Calculated properties

Task: estimate the DFT-LDA result for perovskite CaTiO3:Sr,Zr (1 Sr_Ca + 1 Zr_Ti per 8 f.u.) (single SQS realization, relaxed to zero stress then held at constant strain, P1 symmetry, a ≤ b ≤ c in the pseudocubic frame, monodomain state at 0 K) (remark: the same calculation in r2SCAN+rVV10 missed its lab check; the perovskite cell's tilts and polarity may come from its cation order; the cell is polar, so this may be a frozen ferroelectric's response; r2SCAN+rVV10 overestimates undoped CaTiO3's permittivity).
Answer: average static dielectric constant 192, total (electronic + ionic) dielectric constant along a 235, static εr along b 235 and static dielectric tensor component εcc 106

Task: estimate the HSE06 hybrid DFT result for vacancy-compensated HfO2:Y (space group P42/nmc, 6.25 at.% Y on a cation basis, 1.56% of O sites empty, dopants successively filling neighboring cation planes ⊥ b of the polar phase) (Hf30Y2O63 periodic cell, no epitaxial constraint, relaxed lattice) (remark: the same calculation in r2SCAN+rVV10 missed its lab check; the tetragonal cell is distorted, and is tetragonal only on average; the cell is held, and may deform if free; functionals disagree widely).
Answer: tr(ε^S)/3 (static, relative) 55.6, smallest eigenvalue of the static εr tensor at zero strain change 20.7, intermediate principal static dielectric constant (strain-clamped) 49.5 and ε_max^S (static, largest principal value) 96.5

Task: estimate the DFT-LDA result for rock-salt MgO with 2 Sc for Mg and 1 Mg vacancy in 16 formula units (lowest arrangement found, stress-free, space group Fmm2, pseudocubic axes a ≤ b ≤ c, single domain at 0 K and fixed strain) (remark: the same calculation in r2SCAN+rVV10 missed its lab check; r2SCAN+rVV10 misses the rise in permittivity seen in real (Be,Mg)O films).
Answer: average static dielectric constant 11.3, total (electronic + ionic) dielectric constant along a 11.1, static εr along b 11.1 and static dielectric tensor component εcc 11.6

Task: estimate the r2SCAN+rVV10 with PBEsol's Born charges and ε∞ result for rutile-type TiO2 with 1 Zn and 2 Ta substituted on the Ti sublattice per 16-formula-unit cell (most stable configuration found, fully relaxed cell, monoclinic Cm, parent rutile axes with a ≤ b, monodomain, constant strain, T = 0 K) (remark: this method missed its lab check; the rutile cell can't hold a distortion that may lower it; functionals disagree on how polar it is; the cell is polar, so this may be a frozen ferroelectric's response; undoped rutile TiO2 comes out much too soft).
Answer: average static dielectric constant 253, total (electronic + ionic) dielectric constant along a 187, static εr along b 187 and static dielectric tensor component εcc 385

Task: estimate the DFT (PBEsol) result for the tetragonal P42/nmc phase of ZrO2 with Sr on 3.12% of the cation sublattice, 1.56% of O sites vacant for charge compensation and a further 3.12% vacant without compensation (zero stress, one Zr31SrO61 special quasirandom structure (SQS)) (remark: the same calculation in r2SCAN+rVV10 missed its lab check; the tetragonal cell is distorted, and is tetragonal only on average; the atoms moved further after the cell was relaxed, which leaves some stress).
Answer: tr(ε^S)/3 (static, relative) 42.3, smallest eigenvalue of the static εr tensor at zero strain change 23.8, intermediate principal static dielectric constant (strain-clamped) 38.5 and ε_max^S (static, largest principal value) 64.5

Task: estimate the DFT (PBEsol) result for t-phase ZrO2 (space group P42/nmc) with 12.5 cation% Sc and 6.25 cation% W (zero stress, one Zr26Sc4W2O64 special quasirandom structure (SQS)) (remark: the same calculation in r2SCAN+rVV10 missed its lab check; the tetragonal cell is distorted, and is tetragonal only on average).
Answer: tr(ε^S)/3 (static, relative) 44.7, smallest eigenvalue of the static εr tensor at zero strain change 24.5, intermediate principal static dielectric constant (strain-clamped) 49.1 and ε_max^S (static, largest principal value) 60.5

Q: What does r2SCAN+rVV10 give for monoclinic (P21/c) Hf0.5Zr0.5O2 with La on 6.25% of the cation sites, Gd on 6.25% of the cation sites and compensating vacancies on 3.12% of the O sites (stress-free, one quasi-random Hf14Zr14La2Gd2O62 cell)?
A: The tr(ε^S)/3 (static, relative) is 19.6, the smallest eigenvalue of the static εr tensor at zero strain change is 16.6, the intermediate principal static dielectric constant (strain-clamped) is 20.6 and the ε_max^S (static, largest principal value) is 21.5.

Q: What does r2SCAN+rVV10 give for t-phase HfO2 (space group P42/nmc) with 3.12 cation% Sc and 3.12 cation% P (zero stress, one Hf30ScPO64 special quasirandom structure (SQS)) (remark: this method missed its lab check; the cell is held, and may deform if free; linear only in small fields)?
A: The tr(ε^S)/3 (static, relative) is 44.7, the smallest eigenvalue of the static εr tensor at zero strain change is 21.0, the intermediate principal static dielectric constant (strain-clamped) is 53.9 and the ε_max^S (static, largest principal value) is 59.3.